We ran HSE06+D3(BJ) on a two-dimensional crystal of InGaSe2 (2L, parallel orientation, Se eclipsing Se) and found that its calculated smallest direct gap is 2.117 eV.
When a sheet of GaTeSiAs (two layers, turned 180°, Te over Si) is calculated with HSE12, the calculated smallest direct gap is 1.703 eV.
We ran LDA (VWN) on a sheet of HfSSe (two layers, turned 180°, Se over Hf) and found that its calculated smallest direct gap is 1.453 eV.
When a two-dimensional crystal of Ag2BrI (2L, θ = 180°, I atop Ag) is calculated with HSE06@PBE, the calculated smallest direct gap is 2.289 eV.
We ran HSE06 on a sheet of PbAt2 and found that its calculated smallest direct gap is 3.116 eV.
We ran HSE12 on a sheet of Po2Bi2S (two layers, parallel, Po over S) and found that its calculated smallest direct gap is 0.992 eV.
When a two-dimensional crystal of CaMgSbI (bilayer, 180° twist, I on top of I) is calculated with HSE06+D3, the calculated smallest direct gap is 2.740 eV and the binding energy of the two layers is 0.086 J/m².
When a two-dimensional crystal of Sb2S2Te (bilayer, 180° twist, S on top of S) is calculated with LDA (VWN), the calculated smallest direct gap is 1.050 eV.